Simulation summary

Q: What does PBEsol on HSE06 geometries give for the $\mathrm{F_{O}}$–$\mathrm{Mg_{Al}}$ center in α-Al$_{2}$O$_{3}$ (R$\bar{3}$c, rhombohedral) (charge -1, spin 1/2, about C1 symmetry, nucleus: O with 4 Al at 1.82 to 2.04 Å, 2.04 Å from the atom with the most spin) (remark: this charge is never the stable one)?
A: The isotropic ¹⁷O hyperfine coupling a is -154 MHz, the axial ¹⁷O hyperfine coupling b (A∥ = a + 2b) is -8.18 MHz, the quadrupole coupling eQVzz/h of ¹⁷O is 2.27 MHz and the net spin on the atom (in its Voronoi cell) is 0.086 electrons.

Q: What does r2SCAN on HSE06 geometries give for Fe on Ga's site next to Hf on Ga's site in β-Ga2O3 (C2/m) (charge +1, spin 5/2, on the Ga site with 6 O at a mean 2.00 Å and the Ga site with 6 O at a mean 2.00 Å, about C1 symmetry, nucleus: O with 3 Ga at 1.87 to 2.10 Å and 1 Fe at 2.05 Å, 2.05 Å from the atom with the most spin) (remark: in a test radical the isotropic part was over 25% off the all-electron value)?
A: The isotropic ¹⁷O hyperfine coupling a is -11.4 MHz and the axial ¹⁷O hyperfine coupling b (A∥ = a + 2b) is -3.08 MHz.

Q: What does r2SCAN on HSE06 geometries give for interstitial Ir in monoclinic HfO2 (P21/c) (charge 0, spin 1/2, about C1 symmetry, nucleus: O with 3 Hf at 2.13 to 2.22 Å and 1 Ir at 2.15 Å, 2.15 Å from the atom with the most spin) (remark: this charge is never the stable one; in a test radical the isotropic part was over 25% off the all-electron value)?
A: The isotropic ¹⁷O hyperfine coupling a is -54.5 MHz and the axial ¹⁷O hyperfine coupling b (A∥ = a + 2b) is -22.6 MHz.

Task: estimate the DD-PBE0 on HSE06 geometries result for the $\mathrm{Ta_{Zr}}$–$\mathrm{H_{i}}$ center in monoclinic ZrO$_{2}$ (charge -1, spin 1/2, about C1 symmetry, nucleus: O with 2 Zr at 2.03 to 2.16 Å and 1 Ta at 2.07 Å, 2.07 Å from the atom with the most spin).
Answer: isotropic ¹⁷O hyperfine coupling a 5.65 MHz, axial ¹⁷O hyperfine coupling b (A∥ = a + 2b) -2.30 MHz, quadrupole coupling eQVzz/h of ¹⁷O -1.19 MHz and net spin on the atom (in its Voronoi cell) 0.036 electrons